Calculated properties

The reaction N-H* + MoO2Br2 → N-MoOBr2(OH)* on AlN(0001) with 0.75 ML NH2 + 0.25 ML NH3 on the surface Al atoms (1.00 nm² cell) was studied in r2SCAN+rVV10 (remark: this method missed its lab check on barriers; a lower path may exist; a proton moves first, over the path's highest saddle; the polar slab has an unscreened field), where its transition-state energy of a proton's move on adsorption (relative to the separated reactants) equals -0.09 eV.